DFT results

* monoclinic Na3YCl6 (P21/c): r²SCAN+rVV10 isochoric specific heat at 298 K 0.640 J/(g K)
* Mg3 O4 Zn1 (Pm-3m): r2SCAN strongest Raman line efficiency 0 ×10⁻⁹ per cm per sr, total Raman efficiency 0 ×10⁻⁹ per cm per sr, mean electronic permittivity 3.43
* CaAl2S4 (Fddd), at 600 K: r2SCAN frequency below which heat is carried in 100 nm grains (50%) 61 cm-1, frequency below which heat is carried in 100 nm grains (90%) 304 cm-1
* O12 Sc4 Zr3 (P-1): r2SCAN mean phonon frequency (Sc) 272 cm-1, mean phonon frequency (Zr) 223 cm-1, mean phonon frequency (O) 435 cm-1
* BaCaAuBi (F-43m): r²SCAN+rVV10 and r²SCAN strongest Raman line 101 cm-1, strongest Raman line percent of area 95, strongest Raman line efficiency 12000 ×10⁻⁹ per cm per sr, total Raman efficiency 12000 ×10⁻⁹ per cm per sr, mean electronic permittivity 22.27
* Dy1 Li3 Sb2 (P-3m1), electrons: HSE06 Seebeck coefficient at 900 K (doping 1e+18 per cm³) -16 μV/K, Seebeck coefficient at 900 K (doping 1e+19 per cm³) -56 μV/K, Seebeck coefficient at 900 K (doping 1e+20 per cm³) -201 μV/K, Seebeck coefficient at 900 K (doping 1e+21 per cm³) -107 μV/K
* Al1 Fe1 Rh1 Ti1 (F-43m): r²SCAN + SOC (remark: The undoped crystal's own electrons and holes change the coefficient by 10 μV/K or more up to 10¹⁹ per cm³ at 600 K and up to 10²⁰ at 900 K, and the second set's often at heavier doping and lower temperature too. Those values hang on the gap, and on giving electrons and holes the same relaxation time. HSE06 gives these bands a gap of 1.28 eV) undoped Seebeck coefficient with scattering by density of states (300 K) 585 μV/K, undoped Seebeck coefficient with scattering by density of states (600 K) 309 μV/K, undoped Seebeck coefficient with scattering by density of states (900 K) 216 μV/K
* Cd4 Se3 Te1 (R3m), holes: r²SCAN + SOC (remark: The undoped crystal's own electrons and holes change the coefficient by 10 μV/K or more up to 10¹⁹ per cm³ at 600 K and up to 10¹⁹ at 900 K, and the second set's often at heavier doping and lower temperature too. Those values, of which some even have their sign reversed, hang on the gap, and on giving electrons and holes the same relaxation time. r2SCAN usually makes a gap too narrow. HSE06 gives these bands a gap of 0.63 eV) Seebeck coefficient at 300 K (doping 1e+18 per cm³) 405 μV/K, Seebeck coefficient at 300 K (doping 1e+19 per cm³) 210 μV/K, Seebeck coefficient at 300 K (doping 1e+20 per cm³) 48 μV/K
* Ba1 Mn1 S3 Sr1 (Pnma): r²SCAN+rVV10 mean phonon frequency (Ba) 92 cm-1, mean phonon frequency (Sr) 113 cm-1, mean phonon frequency (Mn) 179 cm-1, mean phonon frequency (S) 212 cm-1
* LuSF (R-3m), at 600 K: r2SCAN lattice thermal conductivity within one 100 nm grain (a) 2.3 W/(m K), lattice thermal conductivity within one 100 nm grain (b) 2.3 W/(m K), lattice thermal conductivity within one 100 nm grain (c) 1.9 W/(m K)
* Fe1 K2 Li3 O4 (P21/c), for T = 300 K: r²SCAN+U lattice thermal conductivity (a) 2.2 W/(m K), lattice thermal conductivity (b) 1.9 W/(m K), lattice thermal conductivity (c) 1.9 W/(m K)
* Sr4Ta2O9 (P63/m), electrons: r²SCAN + SOC Seebeck coefficient at 900 K (doping 1e+18 per cm³) -696 μV/K, Seebeck coefficient at 900 K (doping 1e+19 per cm³) -498 μV/K, Seebeck coefficient at 900 K (doping 1e+20 per cm³) -303 μV/K, Seebeck coefficient at 900 K (doping 1e+21 per cm³) -126 μV/K
* La2 O7 Pd2 (Fd-3m), for T = 300 K: r2SCAN frequency below which heat is carried in 100 nm grains (50%) 91 cm-1, frequency below which heat is carried in 100 nm grains (90%) 248 cm-1
* Hf2 Ru3 Sb2 (R3m): r²SCAN + SOC (remark: The undoped crystal's own electrons and holes change the coefficient by 10 μV/K or more up to 10¹⁸ per cm³ at 600 K and up to 10¹⁹ at 900 K, and the second set's often at heavier doping and lower temperature too. Those values hang on the gap, and on giving electrons and holes the same relaxation time. HSE06 gives these bands a gap of 1.05 eV) undoped Seebeck coefficient (600 K) 463 μV/K, undoped Seebeck coefficient (900 K) 335 μV/K
* N2 Nb3 (R-3c): r2SCAN plasma energy 3.9 eV, root mean square Fermi speed 0.37 ×10⁶ m/s, coupling weighted logarithmic mean phonon energy 28 meV, coupling weighted root mean square phonon energy 37 meV, lambda times mean square phonon energy 980 meV², phonon energy below which half of lambda lies 24 meV
* O6 Sn1 V2 (P-31m): r2SCAN (remark: In frozen waves, with the same functional and other k-points, the mode nearest to the one at 206 cm⁻¹ lies at 191, so that frequency is doubtful) highest mode slope 5.8 cm-1/GPa, highest mode Gruneisen parameter 1.75, least Gruneisen parameter of modes from 50 cm-1 -0.29, bulk modulus 224 GPa
* In1 S4 Sc6 (Cmcm): r2SCAN resistivity at 300 K (a) 73 μΩ cm, resistivity at 300 K (b) 86 μΩ cm, resistivity at 300 K (c) 170 μΩ cm
* Cu1 F1 Nb1 O3 (P-1), Nb 3d5/2 core level: HSE06 binding energy from the valence band top 203.10 eV
* O4 Sr1 Y2 (Pnma), holes: r²SCAN + SOC Seebeck coefficient at 900 K (doping 1e+18 per cm³) 813 μV/K, Seebeck coefficient at 900 K (doping 1e+19 per cm³) 615 μV/K, Seebeck coefficient at 900 K (doping 1e+20 per cm³) 417 μV/K, Seebeck coefficient at 900 K (doping 1e+21 per cm³) 225 μV/K
* Bi1 Sb3 Te6 (R3m): r²SCAN+rVV10 mean on site force constant (Bi) 75 N/m, mean on site force constant (Sb) 67 N/m, mean on site force constant (Te) 67 N/m
* Cu4 Dy1 In1 (F-43m), holes: HSE06 Seebeck coefficient at 600 K (doping 1e+18 per cm³) 22 μV/K, Seebeck coefficient at 600 K (doping 1e+19 per cm³) 27 μV/K, Seebeck coefficient at 600 K (doping 1e+20 per cm³) 66 μV/K, Seebeck coefficient at 600 K (doping 1e+21 per cm³) 125 μV/K
* MnWO4 (P2/c): r²SCAN+U specific heat at 300 K 0.375 J/(g K)
* Ag2 Au1 F6 Ga1 (C2/m): r2SCAN static dielectric constant 8
* Pd2Sb (Cmc21): r²SCAN + SOC (remark: The undoped crystal's own electrons and holes change the coefficient by 10 μV/K or more up to 10²¹ per cm³ at 300 K, up to 10²¹ at 600 K and up to 10²¹ at 900 K, and the second set's often at heavier doping and lower temperature too. Those values, of which some even have their sign reversed, hang on the overlap, and on giving electrons and holes the same relaxation time. HSE06 gives these bands no gap) undoped Seebeck coefficient (c, 300 K) -9 μV/K, undoped Seebeck coefficient (c, 600 K) -8 μV/K, undoped Seebeck coefficient (c, 900 K) -2 μV/K